- SiOCH, modeled as methylated amorphous SiO2 with 2.8 Si-CH3 and 1.4 OH per nm², reaction O-H* + Ru(dmbd)(CO)3 → O-Ru(CO)3(dmbd·H)* (Ru(dmbd)(CO)3 = tricarbonyl(2,3-dimethylbutadiene)ruthenium), A = 1.45 nm² per cell: ωB97M-V//r²SCAN+rVV10 (remark: r2SCAN+rVV10 missed its lab check on barriers; a lower path may exist; one patch of a glass that a learned potential made; the slab may have a lower form) energy barrier with respect to the adsorbed state 1.23 eV, transition-state level, with the zero of energy at the separated reactants 0.50 eV